Relaxed structures from a DFT study of interstitial Ga near the interface of amorphous SiO2 on amorphous InGaZnO4 (model 2)

They can include metastable forms and reference structures, such as a clean host or a free molecule. Learned potentials proposed many of the starting structures, and made any amorphous part.

A periodic cell (Ga21In20O150Si35Zn20, charge +2, net moment 1 μB), relaxed in r2SCAN:
246
Lattice="11 0 0 0 11 0 0 0 26.7144" pbc="T T T"
In 0.047 9.043 0.044
Zn 9.078 1.217 0.198
In 8.549 6.101 0.249
O 3.551 8.948 0.167
Zn 10.803 3.552 0.648
O 6.845 4.055 0.678
Zn 5.922 0.297 0.766
O 6.589 7.009 0.845
O 6.755 9.588 0.828
O 9.768 10.572 0.938
Ga 2.581 10.482 1.084
Zn 2.677 7.434 1.186
O 9.762 7.783 1.262
O 4.274 0.182 1.635
Ga 5.171 4.507 1.569
Zn 2.382 2.512 1.654
O 4.094 6.032 1.685
O 9.531 2.489 1.768
O 1.476 9.155 1.809
O 1.676 0.839 2.146
O 1.117 4.004 2.122
O 9.001 5.424 2.232
In 8.499 9.334 2.179
Zn 10.592 0.748 2.434
O 3.905 3.41 2.441
Zn 10.753 6.667 2.489
In 7.94 3.532 2.656
In 5.559 7.206 2.761
O 1.655 6.804 2.868
O 6.261 4.915 3.164
O 6.636 2.032 3.321
O 3.854 8.704 3.32
Ga 4.662 10.365 3.29
In 2.841 5.141 3.388
O 7.535 7.806 3.353
O 8.989 10.89 3.488
Ga 1.88 8.548 3.608
O 6.421 10.264 3.731
In 10.966 3.593 3.828
Zn 4.803 2.313 3.897
Ga 8.493 6.188 4.023
O 0.16 1.611 4.237
Zn 1.91 0.79 4.269
O 3.882 0.603 4.417
Ga 7.412 0.734 4.408
O 10.193 6.803 4.432
O 9.052 4.148 4.475
O 4.438 6.343 4.456
O 1.114 9.948 4.576
O 4.258 3.747 5.121
O 1.49 4.606 5.085
Ga 5.726 5.001 5.056
Zn 6.992 8.779 5.07
Zn 10.056 0.045 5.164
O 7.15 6.39 5.388
O 1.984 7.723 5.511
O 8.658 1.389 5.654
Ga 3.843 7.635 5.71
O 5.189 8.929 5.984
O 8.457 9.647 5.997
Ga 2.704 3.567 6.149
O 6.195 0.954 6.237
In 0.252 6.299 6.18
O 2.386 1.74 6.267
O 6.79 4.135 6.38
Ga 1.151 9.439 6.412
In 4.33 0.067 6.498
In 9.062 3.253 6.488
O 0.051 10.925 6.87
Ga 7.656 5.737 7.127
O 9.489 5.297 7.153
O 4.301 6.631 7.194
O 2.781 9.781 7.21
Zn 7.912 0.36 7.286
O 10.879 8.262 7.347
Ga 0.899 1.446 7.413
Zn 6.209 2.58 7.409
O 10.97 3.038 7.419
Ga 9.022 8.778 7.51
Zn 5.789 7.9 7.66
O 2.955 4.11 7.861
O 7.732 7.492 7.87
O 8.086 2.253 8.152
O 1.135 6.034 8.174
Ga 3.067 5.96 8.4
O 4.415 0.637 8.577
O 8.385 10.042 8.742
Zn 0.138 4.42 8.815
Zn 3.368 2.474 8.855
O 7.168 5.26 8.95
O 1.696 1.367 9.069
O 5.456 3.016 9.105
Ga 0.655 7.774 9.182
O 5.329 8.82 9.211
In 3.461 9.767 9.206
O 2.567 7.717 9.52
Ga 8.639 6.015 9.809
Ga 8.614 2.606 9.872
Ga 5.686 4.642 9.926
O 4.177 5.723 9.887
O 10.073 7.166 9.881
Zn 9.804 10.503 10.009
O 10.01 1.437 10.098
O 0.484 9.496 10.064
O 9.45 4.312 10.204
In 5.203 1.316 10.519
Ga 0.732 1.937 10.509
In 6.931 8.937 10.463
O 1.019 3.802 10.736
O 3.607 2.631 10.835
O 7.846 7.061 11.135
O 3.465 10.643 11.092
O 7.378 2.094 11.154
Ga 3.729 7.097 11.165
O 6.042 10.638 11.436
O 8.679 9.734 11.535
Ga 2.713 3.958 11.633
O 5.982 4.724 11.735
In 1.547 10.101 11.768
O 5.335 7.879 11.933
Zn 10.538 4.581 11.95
O 0.883 1.09 12.11
In 9.634 7.95 12.17
O 2.984 5.704 12.257
O 2.733 8.293 12.27
In 7.597 0.392 12.545
O 10.857 6.349 12.531
Zn 6.964 3.374 12.694
In 6.705 6.384 12.812
In 4.374 9.674 12.831
Zn 1.474 7.064 13.176
O 0.304 9.03 13.32
O 2.542 3.428 13.392
O 6.161 1.872 13.535
O 8.117 4.735 13.536
O 10.372 3.489 13.638
O 8.216 7.562 13.801
O 2.42 10.497 13.82
O 9.021 0.794 13.864
In 0.964 2.075 13.912
O 5.613 10.509 14.25
In 3.429 5.048 14.292
O 5.266 6.161 14.414
Si 1.119 9.846 14.509
Si 9.193 4.11 14.61
Si 5.604 1.029 14.817
O 0.158 0.066 15.022
O 2.134 6.506 15.068
Si 9.513 0.021 15.167
O 4.135 1.55 15.274
Si 8.176 8.12 15.326
O 8.905 9.546 15.282
O 8.325 3.05 15.469
O 4.02 8.208 15.575
O 1.634 2.507 15.748
Si 5.294 7.206 15.691
O 6.603 8.111 15.733
O 9.867 5.066 15.751
O 1.431 8.914 15.778
O 6.591 1.212 16.103
Si 2.516 7.759 16.054
Si 3.149 2.426 16.189
O 3.864 3.997 16.197
O 9.176 0.802 16.531
Si 7.991 1.897 16.549
O 8.905 7.297 16.49
O 5.095 6.23 16.966
Si 9.393 5.884 17.079
Si 4.643 4.764 17.466
O 2.568 7.515 17.634
O 3.144 1.962 17.719
O 5.902 3.906 17.919
O 8.194 5.132 17.863
O 7.996 2.487 18.051
O 10.532 6.184 18.185
O 0.715 0.825 18.457
Si 7.402 3.902 18.54
O 3.626 4.874 18.689
Si 1.994 1.802 18.837
Si 2.553 7.953 19.195
O 1.389 3.228 19.293
O 9.834 9.808 19.292
O 2.955 9.497 19.445
Si 10.824 0.082 19.605
Si 10.836 6.583 19.734
O 1.094 7.588 19.759
O 2.856 1.112 20.029
O 3.604 7.09 20.048
O 7.402 4.006 20.155
Si 3.783 5.503 20.183
O 9.888 1.155 20.41
O 0.128 5.199 20.544
O 9.667 7.448 20.472
Si 2.527 10.619 20.544
Si 9.268 9.011 20.631
Si 1.254 4.037 20.688
O 0.93 10.527 20.667
O 5.255 5.332 20.762
O 7.676 9.056 21.003
O 2.658 4.765 21.073
Si 6.444 4.46 21.382
Si 9.364 0.601 21.848
O 0.953 2.913 21.817
O 9.793 9.989 21.882
O 7.743 0.538 21.985
O 3.174 10.456 21.993
O 5.749 3.164 22.074
Si 7.223 10 22.268
O 5.632 9.858 22.379
O 7.183 5.335 22.502
O 10.008 1.543 22.996
Si 4.369 10.596 23.037
Si 0.437 2.289 23.197
O 4.838 1.093 23.426
Si 5.227 2.64 23.481
O 9.518 4.865 23.518
O 8.716 7.286 23.486
Si 8.171 5.765 23.699
O 7.822 9.676 23.755
O 1.363 1.21 24.011
O 3.865 3.382 24.04
O 0.831 6.042 24.238
O 0.496 3.489 24.283
Si 8.833 8.601 24.419
O 3.856 9.944 24.422
O 6.391 2.963 24.599
Si 10.735 4.877 24.551
O 3.165 7.37 24.727
O 10.287 9.077 24.853
O 7.593 5.548 25.184
Si 1.983 6.418 25.299
Si 3.978 8.639 25.347
O 5.559 8.28 25.397
Si 3.352 3.56 25.546
Si 1.224 1.245 25.632
O 2.679 4.991 25.819
O 8.12 8.164 25.863
O 10.264 4.945 26.131
O 10.848 1.845 26.241
O 2.414 2.351 26.187
Si 6.354 3.016 26.204
O 1.566 10.787 26.246
O 4.716 3.372 26.512
O 1.3 7.163 26.556
Si 6.656 8.283 26.555
O 7.037 1.593 26.683

A periodic cell (Ga21In20O150Si35Zn20, charge +1), relaxed in r2SCAN:
246
Lattice="11 0 0 0 11 0 0 0 26.7144" pbc="T T T"
In 10.985 9.079 0.081
O 7.284 1.249 0.229
Zn 9.266 1.179 0.199
O 3.571 8.97 0.172
Zn 10.584 3.629 0.507
O 6.707 6.739 0.713
Zn 6.011 0.083 0.933
O 6.322 3.657 0.907
Ga 4.552 4.292 0.861
O 6.758 9.306 0.978
Zn 2.645 7.471 1.128
Ga 2.612 10.522 1.097
O 9.825 10.567 1.06
O 9.799 7.845 1.375
Zn 2.216 2.582 1.609
O 4.092 6.011 1.592
O 4.32 0.061 1.729
O 1.477 9.211 1.79
O 9.685 2.48 1.969
O 1.052 4.138 2.01
O 8.987 5.259 1.996
O 1.707 0.869 2.187
Zn 10.764 6.534 2.328
In 8.527 9.235 2.294
O 3.794 3.443 2.433
Zn 10.608 0.694 2.519
In 7.864 3.397 2.617
In 5.785 6.75 2.628
O 1.635 6.835 2.781
In 2.824 5.189 3.323
O 6.604 1.965 3.395
Ga 4.606 10.294 3.42
O 7.533 7.635 3.479
O 6.726 5.079 3.627
Ga 1.675 8.592 3.577
O 8.938 10.822 3.571
In 10.93 3.522 3.655
O 3.577 8.786 3.657
Zn 4.783 2.394 3.844
Ga 8.512 5.944 3.784
O 6.389 10.169 3.772
Zn 1.93 0.789 4.288
O 0.192 1.614 4.307
O 4.44 6.343 4.322
O 10.16 6.623 4.308
O 3.891 0.67 4.437
O 9.081 4.069 4.403
Ga 7.356 0.655 4.481
O 0.942 9.989 4.593
O 1.507 4.564 4.993
Zn 6.895 8.676 5.14
Zn 10.076 0.07 5.177
O 4.329 3.77 5.194
Ga 5.684 5.139 5.286
Ga 3.716 7.753 5.438
O 1.789 7.727 5.454
O 8.643 1.35 5.679
O 5.036 9.02 5.96
Ga 2.701 3.572 6.109
In 0.221 6.28 6.108
O 6.62 6.716 6.091
O 8.345 9.547 6.093
O 6.191 0.938 6.259
O 2.386 1.744 6.292
In 9.049 3.254 6.428
O 6.899 4.177 6.406
Ga 1.086 9.438 6.431
In 4.294 0.081 6.495
O 10.994 10.931 6.927
O 9.481 5.297 7.04
O 3.975 6.637 6.963
O 2.704 9.819 7.209
Zn 7.903 0.356 7.312
Ga 7.673 5.758 7.3
Ga 0.878 1.455 7.411
Zn 6.236 2.603 7.368
O 10.936 3.037 7.404
O 10.873 8.262 7.4
Zn 5.554 7.726 7.477
Ga 9.047 8.79 7.583
O 2.89 4.085 7.843
O 8.091 2.262 8.145
O 1.067 6.022 8.137
Ga 2.983 5.937 8.326
O 8.173 7.361 8.336
O 4.405 0.587 8.575
Zn 3.345 2.464 8.845
Zn 0.102 4.418 8.79
O 8.376 10.083 8.782
O 5.41 3.003 9.043
O 7.182 5.193 9.047
O 5.398 8.698 9.047
O 1.667 1.402 9.073
Ga 0.657 7.776 9.202
In 3.522 9.682 9.15
O 2.565 7.696 9.493
O 4.169 5.722 9.783
Ga 8.703 6.129 9.793
Ga 8.605 2.656 9.852
Ga 5.652 4.608 9.922
O 0.501 9.536 10.008
Zn 9.819 10.527 10.041
O 9.975 1.462 10.153
O 9.484 4.345 10.161
O 10.318 7.027 10.194
In 7.008 8.894 10.31
In 5.227 1.288 10.461
Ga 0.706 1.939 10.522
O 3.638 2.596 10.832
O 1.023 3.788 10.777
O 3.482 10.557 11.044
O 7.354 2.101 11.12
Ga 3.702 7.037 11.115
O 7.876 7.067 11.168
O 6.076 10.577 11.309
O 8.709 9.693 11.522
Ga 2.717 3.889 11.65
O 5.91 4.699 11.746
In 1.556 10.073 11.729
Zn 10.55 4.617 11.935
O 5.303 7.828 11.851
O 0.914 1.068 12.107
O 2.988 5.647 12.227
In 9.648 7.901 12.24
O 2.697 8.224 12.239
In 7.595 0.341 12.47
Zn 6.931 3.351 12.681
O 10.784 6.264 12.823
In 6.683 6.371 12.776
In 4.381 9.599 12.759
Zn 1.47 7.004 13.165
O 0.294 9.024 13.277
O 2.554 3.388 13.415
O 6.154 1.814 13.488
O 8.078 4.7 13.547
O 10.334 3.431 13.628
O 8.156 7.549 13.821
O 2.435 10.433 13.789
O 8.965 0.683 13.862
In 0.939 2.057 13.913
O 5.615 10.448 14.167
In 3.447 5.024 14.278
O 5.255 6.18 14.397
Si 1.121 9.81 14.473
Si 9.169 4.069 14.604
Si 5.605 0.958 14.763
O 0.158 0.032 14.987
O 2.154 6.458 15.085
Si 9.512 10.944 15.158
O 4.143 1.475 15.252
O 8.968 9.448 15.349
Si 8.138 8.074 15.353
O 8.298 3.001 15.463
O 3.997 8.204 15.593
Si 5.272 7.206 15.691
O 1.402 8.866 15.744
O 1.645 2.437 15.75
O 9.848 4.995 15.774
O 6.563 8.137 15.758
O 6.596 1.116 16.05
Si 2.499 7.73 16.058
Si 3.166 2.361 16.17
O 3.89 3.931 16.168
O 9.184 0.753 16.508
Si 7.977 1.824 16.519
O 8.775 7.175 16.512
O 5.073 6.194 16.942
Si 9.382 5.812 17.104
Si 4.654 4.715 17.435
O 2.543 7.515 17.644
O 3.168 1.895 17.705
O 5.934 3.887 17.879
O 7.952 2.372 18.038
O 8.282 5.006 17.977
O 10.54 6.234 18.154
O 0.734 0.76 18.443
Si 7.402 3.79 18.567
O 3.632 4.791 18.656
Si 2.012 1.738 18.821
O 1.389 3.169 19.246
Si 2.59 7.891 19.221
O 9.812 9.801 19.308
O 2.997 9.425 19.52
Si 10.836 0.048 19.605
Si 10.831 6.565 19.724
O 1.151 7.486 19.815
O 2.857 1.05 20.029
O 3.691 7.007 19.995
O 7.331 3.82 20.18
Si 3.768 5.411 20.156
O 9.946 1.15 20.418
O 0.043 5.129 20.471
O 9.687 7.456 20.474
Si 1.199 3.997 20.625
Si 2.529 10.566 20.584
Si 9.265 9.011 20.663
O 0.932 10.453 20.652
O 5.171 5.088 20.814
O 2.569 4.773 21.014
O 7.673 9.081 21.03
Si 6.503 4.454 21.428
O 0.934 2.881 21.761
Si 9.408 0.618 21.861
O 9.802 9.996 21.905
O 7.788 0.584 21.972
O 7.334 5.622 22.148
O 3.12 10.427 22.064
O 5.621 10.038 22.316
Si 7.218 10.07 22.266
O 6.069 3.339 22.519
O 10.041 1.558 23.014
Si 4.357 10.714 23.042
Si 0.448 2.355 23.192
O 4.664 1.273 23.302
O 9.505 4.975 23.422
O 8.84 7.436 23.411
Si 8.193 5.939 23.478
Si 5.228 2.71 23.725
O 7.752 9.724 23.77
O 1.42 1.329 24.011
O 0.764 6.287 24.022
O 0.492 3.63 24.182
O 3.936 3.601 24.191
Si 10.764 5.047 24.406
Si 8.839 8.704 24.42
O 4.04 10.064 24.488
O 3.138 7.552 24.623
O 7.398 5.681 24.844
O 10.235 9.311 24.886
O 6.133 2.626 25.07
Si 1.882 6.656 25.132
Si 4.033 8.707 25.355
O 5.574 8.211 25.461
Si 1.324 1.34 25.633
O 2.406 5.19 25.648
Si 3.291 3.851 25.65
O 8.175 8.132 25.83
O 10.409 5.196 26.004
O 10.938 1.908 26.24
O 2.448 2.493 26.194
O 1.682 10.893 26.239
O 8.481 3.428 26.316
Si 7.026 2.777 26.391
O 1.265 7.38 26.433
In 8.412 5.643 26.649
Si 6.737 8.123 26.557

A periodic cell (Ga21In20O150Si35Zn20, net moment 1 μB), relaxed in r2SCAN:
246
Lattice="11 0 0 0 11 0 0 0 26.7144" pbc="T T T"
In 10.982 9.076 0.077
O 7.285 1.247 0.221
Zn 9.273 1.195 0.216
O 3.567 8.969 0.158
Zn 10.599 3.637 0.517
O 6.705 6.741 0.703
O 6.325 3.66 0.89
Ga 4.555 4.297 0.86
Zn 6.02 0.091 0.958
O 6.762 9.311 0.967
Zn 2.642 7.469 1.127
Ga 2.609 10.522 1.093
O 9.828 10.566 1.051
O 9.793 7.834 1.352
Zn 2.219 2.579 1.621
O 4.085 6.013 1.585
O 4.317 0.056 1.724
O 1.476 9.206 1.778
O 9.675 2.473 1.956
O 1.042 4.128 1.99
O 8.982 5.252 1.989
O 1.702 0.864 2.178
Zn 10.751 6.531 2.333
In 8.532 9.226 2.291
O 3.802 3.44 2.424
Zn 10.603 0.691 2.523
In 7.862 3.396 2.623
In 5.77 6.774 2.633
O 1.626 6.833 2.774
In 2.823 5.189 3.322
O 6.6 1.95 3.374
Ga 4.6 10.283 3.418
O 7.539 7.638 3.476
O 6.717 5.081 3.618
Ga 1.672 8.589 3.574
O 3.576 8.773 3.644
O 8.938 10.817 3.565
In 10.936 3.529 3.664
Zn 4.782 2.386 3.84
Ga 8.503 5.945 3.784
O 6.385 10.163 3.764
Zn 1.925 0.786 4.287
O 0.186 1.61 4.299
O 4.431 6.331 4.334
O 10.151 6.625 4.307
O 3.885 0.664 4.428
O 9.074 4.069 4.401
Ga 7.351 0.648 4.473
O 0.936 9.988 4.588
O 1.514 4.557 4.993
Zn 6.892 8.67 5.138
Zn 10.073 0.066 5.176
O 4.351 3.746 5.208
Ga 5.689 5.13 5.284
Ga 3.713 7.745 5.443
O 1.79 7.731 5.451
O 8.636 1.341 5.672
O 5.032 9.016 5.957
Ga 2.711 3.559 6.104
In 0.229 6.273 6.101
O 6.623 6.71 6.097
O 8.339 9.545 6.096
O 6.183 0.934 6.255
O 2.387 1.73 6.296
In 9.041 3.244 6.42
O 6.907 4.173 6.411
Ga 1.084 9.431 6.429
In 4.282 0.083 6.492
O 10.99 10.923 6.929
O 3.971 6.643 6.981
O 9.49 5.281 7.085
O 2.697 9.816 7.214
Zn 7.889 0.348 7.304
Ga 7.672 5.75 7.31
Ga 0.879 1.444 7.415
Zn 6.225 2.6 7.367
O 10.927 3.017 7.398
O 10.873 8.257 7.408
Zn 5.554 7.728 7.48
Ga 9.051 8.786 7.581
O 2.897 4.073 7.839
O 8.085 2.253 8.144
O 1.071 6.025 8.155
Ga 2.983 5.917 8.332
O 8.171 7.363 8.345
O 4.399 0.585 8.578
Zn 0.031 4.446 8.73
Zn 3.344 2.459 8.849
O 8.379 10.082 8.783
O 1.661 1.4 9.083
O 5.414 2.995 9.055
O 7.173 5.199 9.063
O 5.399 8.699 9.053
Ga 0.662 7.77 9.208
In 3.518 9.679 9.151
O 2.571 7.697 9.518
Ga 8.602 2.661 9.846
O 4.156 5.705 9.8
Ga 8.699 6.135 9.8
Ga 5.646 4.601 9.934
O 0.514 9.535 10.013
Zn 9.839 10.528 10.02
O 9.967 1.464 10.169
O 9.48 4.35 10.163
O 10.318 7.032 10.209
In 7.025 8.905 10.295
In 5.216 1.273 10.466
Ga 0.699 1.952 10.526
O 3.638 2.598 10.841
O 1.021 3.787 10.814
O 7.36 2.113 11.127
Ga 3.692 7.044 11.115
O 3.494 10.564 11.05
O 7.876 7.077 11.178
O 6.091 10.573 11.329
O 8.732 9.702 11.519
Ga 2.718 3.893 11.655
In 1.564 10.082 11.735
O 5.899 4.699 11.764
Zn 10.558 4.63 11.93
O 5.294 7.819 11.862
O 0.907 1.069 12.11
O 2.976 5.657 12.237
In 9.653 7.907 12.239
O 2.698 8.236 12.259
In 7.64 0.362 12.439
Zn 6.921 3.349 12.688
O 10.776 6.267 12.845
In 6.68 6.378 12.776
In 4.399 9.603 12.753
Zn 1.464 7.013 13.164
O 0.295 9.029 13.296
O 2.575 3.389 13.428
O 6.176 1.794 13.497
O 10.334 3.431 13.637
O 8.069 4.699 13.565
O 8.154 7.557 13.831
O 2.432 10.454 13.801
O 8.962 0.682 13.885
In 0.951 2.064 13.909
O 5.588 10.432 14.207
In 3.454 5.041 14.271
O 5.263 6.19 14.416
Si 1.125 9.819 14.483
Si 9.169 4.065 14.608
Si 5.61 0.948 14.769
O 0.159 0.035 15.009
O 2.157 6.464 15.096
Si 9.517 10.943 15.174
O 4.157 1.498 15.253
Si 8.141 8.076 15.362
O 8.976 9.446 15.373
O 8.302 3 15.478
O 4.003 8.208 15.621
Si 5.279 7.214 15.708
O 1.647 2.44 15.755
O 9.852 4.989 15.781
O 6.57 8.144 15.783
O 1.412 8.877 15.759
O 6.596 1.111 16.064
Si 2.501 7.734 16.065
Si 3.171 2.374 16.164
O 3.889 3.946 16.174
O 9.184 0.749 16.528
Si 7.977 1.819 16.526
O 8.777 7.171 16.52
O 5.086 6.202 16.963
Si 9.384 5.808 17.106
Si 4.656 4.721 17.439
O 3.175 1.903 17.701
O 2.536 7.505 17.652
O 5.933 3.888 17.887
O 7.948 2.37 18.047
O 8.285 5.004 17.984
O 10.544 6.23 18.157
O 0.738 0.761 18.434
Si 7.401 3.789 18.57
O 3.632 4.795 18.66
Si 2.015 1.741 18.811
O 1.39 3.171 19.241
Si 2.587 7.889 19.225
O 9.816 9.799 19.298
O 2.996 9.423 19.516
Si 10.837 0.049 19.593
Si 10.831 6.563 19.725
O 1.148 7.487 19.824
O 2.859 1.05 20.02
O 3.686 7.008 20.006
O 7.332 3.82 20.183
Si 3.766 5.411 20.16
O 9.946 1.151 20.403
O 0.044 5.127 20.472
O 9.683 7.455 20.468
Si 1.198 3.993 20.623
O 0.933 10.455 20.642
Si 2.529 10.568 20.577
Si 9.265 9.013 20.654
O 5.17 5.088 20.816
O 2.567 4.769 21.016
O 7.673 9.086 21.015
Si 6.504 4.455 21.43
O 0.934 2.87 21.75
Si 9.408 0.621 21.848
O 9.803 9.999 21.891
O 7.787 0.588 21.95
O 7.332 5.628 22.142
O 3.119 10.427 22.055
O 5.62 10.042 22.298
Si 7.217 10.075 22.253
O 6.071 3.337 22.515
O 10.039 1.56 23
Si 4.358 10.714 23.034
Si 0.447 2.354 23.187
O 4.662 1.274 23.284
O 9.508 4.988 23.405
O 8.832 7.447 23.394
Si 8.193 5.947 23.473
Si 5.227 2.708 23.722
O 7.755 9.735 23.753
O 1.419 1.329 24.003
O 0.766 6.289 24.01
O 0.49 3.636 24.162
O 3.938 3.602 24.18
Si 10.762 5.052 24.398
Si 8.838 8.711 24.413
O 4.044 10.06 24.475
O 3.141 7.553 24.606
O 7.401 5.686 24.835
O 10.238 9.309 24.871
O 6.132 2.614 25.061
Si 1.885 6.656 25.121
Si 4.034 8.704 25.348
O 5.575 8.211 25.45
Si 1.327 1.345 25.63
Si 3.3 3.853 25.648
O 2.408 5.189 25.627
O 8.169 8.142 25.814
O 10.405 5.196 25.991
O 10.941 1.918 26.226
O 2.456 2.494 26.18
O 1.688 10.896 26.227
O 8.48 3.424 26.287
Si 7.029 2.772 26.383
O 1.269 7.382 26.418
Si 6.736 8.126 26.552
In 8.406 5.633 26.653

A periodic cell (Ga21In20O150Si35Zn20, charge +2, net moment 1 μB), relaxed in HSE06:
246
Lattice="11 0 0 0 11 0 0 0 26.7144" pbc="T T T"
O 6.848 1.06 0.009
Zn 8.926 0.916 0.129
O 1.459 7.008 0.079
In 0.112 8.988 0.054
O 3.915 9.362 0.181
O 7.262 3.6 0.314
Zn 10.458 3.371 0.538
O 6.736 6.7 0.601
Zn 5.657 10.613 0.595
O 6.928 9.229 0.937
O 9.821 10.435 0.94
Ga 2.572 10.679 1.119
Zn 2.88 7.657 1.348
O 10.062 7.748 1.409
O 9.333 2.196 1.639
Zn 1.952 2.775 1.61
O 4.127 6.279 1.723
O 1.637 9.218 1.748
Zn 0.188 6.247 1.763
O 4.324 0.327 1.871
O 0.682 4.224 1.934
O 8.909 5.179 1.889
O 1.632 0.961 2.126
Ga 4.853 2.239 2.121
In 8.712 9.085 2.212
Zn 10.59 0.785 2.367
In 7.853 3.387 2.5
In 5.907 6.706 2.548
O 3.474 3.344 2.635
O 1.684 6.862 2.922
In 3.084 5.331 3.335
O 6.509 1.955 3.386
O 7.672 7.599 3.434
O 9.107 10.735 3.468
O 6.764 5.087 3.617
Ga 8.627 5.893 3.635
Ga 1.659 8.63 3.614
Ga 4.613 10.342 3.594
O 3.56 8.87 3.688
O 6.411 10.141 3.768
In 0.037 3.92 3.932
O 0.188 1.854 4.138
Ga 7.572 0.521 4.164
Zn 1.938 0.983 4.301
O 9.003 3.913 4.289
O 10.321 6.194 4.3
O 4.558 6.466 4.411
O 3.916 0.708 4.585
O 0.971 10.112 4.562
Zn 5.276 2.22 4.949
O 1.7 4.709 5.006
Zn 10.195 0.334 5.093
Zn 6.896 8.629 5.139
O 4.44 3.89 5.303
Ga 5.775 5.258 5.296
Ga 3.708 7.827 5.481
O 1.769 7.869 5.5
O 8.497 1.32 5.556
O 5.011 9.119 5.982
In 0.241 6.435 6.149
O 8.237 9.598 6.114
Ga 2.776 3.692 6.153
O 6.635 6.792 6.15
O 2.356 1.881 6.267
In 8.936 3.271 6.335
O 6.932 4.24 6.448
Ga 1.06 9.563 6.431
O 5.969 1.215 6.474
In 4.219 0.081 6.678
O 10.995 0.083 6.857
O 9.473 5.343 7.035
O 3.925 6.766 7.027
Zn 7.811 0.402 7.24
O 10.862 3.127 7.214
O 2.631 9.879 7.317
Ga 0.859 1.601 7.401
Ga 7.693 5.829 7.352
O 10.826 8.379 7.383
Zn 5.522 7.802 7.527
Zn 6.252 2.801 7.639
Ga 8.994 8.872 7.593
O 2.918 4.188 7.886
O 8.118 2.308 8.122
O 1.02 6.105 8.124
Ga 2.945 6.034 8.384
O 8.165 7.423 8.353
Zn 10.834 4.568 8.564
O 4.29 0.632 8.712
O 8.345 10.174 8.766
Zn 3.301 2.586 8.946
O 1.593 1.591 9.062
O 7.13 5.277 9.083
O 5.376 8.801 9.082
Ga 0.614 7.874 9.23
O 5.359 3.074 9.251
In 3.465 9.699 9.261
O 2.504 7.736 9.522
O 4.153 5.828 9.829
Ga 8.654 6.232 9.846
Ga 8.61 2.717 9.854
Ga 5.624 4.721 10.025
O 0.519 9.64 10.004
Zn 9.808 10.597 10.019
O 9.973 1.53 10.146
O 9.464 4.436 10.092
O 10.256 7.158 10.201
In 6.974 9.003 10.349
In 5.078 1.296 10.605
Ga 0.68 2.029 10.575
O 3.526 2.612 10.932
O 0.983 3.833 10.919
O 3.462 10.585 11.14
O 7.402 2.212 11.152
Ga 3.666 7.073 11.195
O 7.807 7.165 11.2
O 6.088 10.666 11.341
O 8.701 9.769 11.503
Ga 2.649 3.925 11.76
O 5.876 4.789 11.832
In 1.507 10.136 11.782
Zn 10.523 4.684 11.947
O 5.237 7.888 11.934
O 0.883 1.12 12.143
O 2.622 8.265 12.247
O 2.963 5.685 12.283
In 9.584 7.992 12.281
In 7.634 0.46 12.425
Zn 6.912 3.412 12.719
O 10.701 6.348 12.803
In 6.647 6.451 12.839
In 4.296 9.605 12.869
Zn 1.396 7.043 13.177
O 0.248 9.084 13.301
O 6.138 1.824 13.453
O 2.528 3.452 13.521
O 10.303 3.472 13.619
O 8.056 4.759 13.577
O 2.396 10.452 13.827
O 8.941 0.681 13.88
O 8.103 7.623 13.855
In 0.9 2.12 13.95
O 5.507 10.489 14.224
In 3.434 5.098 14.323
O 5.239 6.234 14.465
Si 1.077 9.85 14.507
Si 9.154 4.107 14.605
Si 5.572 1.008 14.753
O 0.129 0.075 15.012
O 2.105 6.523 15.036
O 4.148 1.625 15.223
Si 9.491 10.96 15.178
O 8.307 3.018 15.449
Si 8.112 8.113 15.4
O 8.967 9.465 15.389
O 3.955 8.252 15.6
Si 5.24 7.271 15.747
O 1.607 2.425 15.791
O 9.86 5.025 15.756
O 6.544 8.181 15.829
O 1.357 8.903 15.771
O 6.583 1.145 16.018
Si 2.453 7.761 16.033
Si 3.137 2.431 16.169
O 3.767 4.041 16.217
O 9.159 0.766 16.521
Si 7.962 1.838 16.493
O 8.775 7.191 16.521
O 4.993 6.284 17.001
Si 9.41 5.834 17.089
Si 4.668 4.762 17.422
O 6.014 3.935 17.544
O 2.474 7.426 17.59
O 3.212 1.934 17.689
O 7.943 2.384 18.007
O 8.329 5.025 17.967
O 10.584 6.226 18.127
O 0.783 0.815 18.437
Si 7.373 3.822 18.42
Si 2.077 1.768 18.817
O 3.876 4.731 18.799
Si 2.564 7.899 19.13
O 1.499 3.201 19.282
O 2.943 9.454 19.295
O 9.894 9.798 19.256
Si 10.884 0.069 19.569
Si 10.872 6.554 19.692
O 1.159 7.513 19.795
O 3.686 7.076 19.922
O 2.936 1.042 19.992
O 7.103 3.859 19.991
Si 3.854 5.514 20.22
O 9.951 1.143 20.369
O 9.722 7.439 20.425
Si 2.579 10.538 20.449
O 0.125 5.139 20.459
Si 1.296 4.033 20.649
Si 9.338 9.001 20.595
O 0.988 10.499 20.625
O 2.649 4.836 21.049
O 5.239 5.432 20.998
O 7.757 9.048 20.988
Si 6.478 4.479 21.33
Si 9.435 0.596 21.807
O 1.028 2.918 21.795
O 9.866 9.986 21.84
O 3.271 10.22 21.849
O 7.821 0.522 21.976
O 7.589 5.361 22.059
O 5.874 3.271 22.21
Si 7.344 9.978 22.274
O 5.761 9.812 22.398
O 10.077 1.546 22.944
Si 4.423 10.52 22.903
O 4.726 1.081 23.116
Si 0.507 2.275 23.16
O 8.896 7.354 23.301
O 9.804 5.006 23.37
Si 8.39 5.813 23.369
Si 5.259 2.541 23.469
O 7.971 9.672 23.761
O 1.406 1.182 23.986
O 3.961 3.293 24.148
O 0.568 3.45 24.27
O 3.946 9.905 24.321
O 1.095 5.977 24.423
Si 8.997 8.566 24.359
Si 10.899 4.882 24.513
O 6.419 2.533 24.613
O 7.552 5.497 24.687
O 10.441 9.034 24.841
O 3.306 7.41 25.053
O 5.734 8.354 25.412
Si 4.161 8.74 25.388
Si 2.211 6.315 25.535
Si 1.191 1.227 25.596
Si 3.478 3.418 25.666
O 8.315 8 25.767
O 2.954 4.907 25.976
O 10.248 4.879 26.024
O 10.751 1.71 26.15
O 2.311 2.372 26.223
Si 6.367 2.541 26.212
O 1.617 10.8 26.237
Si 6.885 8.079 26.488
O 4.763 2.874 26.599
In 8.255 5.449 26.577
